Computed values

r²SCAN run on substitutional La on the Cu site in amorphous Cu50Ta50, unweighted average over sites (remark: not checked against measurements; a learned potential made the glass; only 1 site gave a value; sites were chosen for an easy hop of the host's atom) finished: barrier to jump into a neighbouring Cu vacancy = 0.18 eV
r²SCAN run on Re on Cu's site in amorphous Cu50Zr50, mean over sites (remark: not checked against measurements; a learned potential made the glass; some hops end in hardly any well; only 1 site gave a value; sites were chosen for an easy hop of the host's atom) finished: barrier to jump into a neighbouring Cu vacancy = 0.55 eV